At the PBE0-D3(BJ) level, gaseous CrO2(OH)2 shows a shortest Cr–O bond distance between the central atom and a ligand of 1.545 angstrom, a r_max(Cr–O), central atom to ligand of 1.742 angstrom, an IAO atomic charge at the Cr centre of 1.53 e and a net atomic charge of the central chromium atom by Bader partitioning of 2.21 e.
At the PBE0-D3(BJ) level, gaseous Cr(dmap)3 (dmap: 1-dimethylamino-2-propoxo) shows a shortest Cr–O bond distance between the central atom and a ligand of 1.891 angstrom, a r_max(Cr–O), central atom to ligand of 1.921 angstrom, a shortest Cr–N bond distance between the central atom and a ligand of 2.227 angstrom, a r_max(Cr–N), central atom to ligand of 2.346 angstrom, an IAO atomic charge at the Cr centre of 1.41 e and a net atomic charge of the central chromium atom by Bader partitioning of 1.81 e.